| Formula | Symmetry | Theory | Valence-band separation E_v1 − E_v2 [eV] |
|---|---|---|---|
| MoWSe3S | P3m1 | r²SCAN+rVV10 | 0.08 |
| Os(NH3)4(NO)Cl3 | I4mm | r²SCAN+rVV10 | 0.40 |
| Cu2WSe4 | I-42m | r²SCAN+rVV10 | 0.00 |
| PdPbP2O7 | Pnma | DFT-r2SCAN | 0.00 |
| C16H11ClN2OS2 | P-1 | r²SCAN+rVV10 | 0.06 |
| ZrGaLiCl6 | P-31c | r²SCAN+rVV10 | 0.51 |
| HZO | P-4m2 | DFT-r2SCAN | 0.00 |
| C17H13NOS2 | P-1 | r²SCAN+rVV10 | 0.12 |
| ScHS | P-6m2 | DFT-r2SCAN | 1.68 |
| CuBaSi2As3 | Pnma | DFT-r2SCAN | 0.00 |
| BiSb3O9 | P21/m | DFT-r2SCAN | 0.12 |
| C12H12BBrCdN8 | P4/n | r²SCAN+rVV10 | 0.00 |